Computed values

## In3SbS6 [P21/m]
MACE-MPA-0 (machine-learned potential) results
enthalpy of formation: -0.46 eV/atom

## SnBiAs3S7 [Cm]
GGA-PBEsol results
enthalpy of formation: -0.20 eV/atom

## La4Ag3AuSi4 [Imm2]
r2SCAN meta-GGA results
enthalpy of formation: -0.70 eV/atom

## Fr2Li2ZnHgSe4 [C222]
HSE06 hybrid DFT results
remark: doubtful: it includes the strain energy of another functional's geometry
enthalpy of formation: -1.09 eV/atom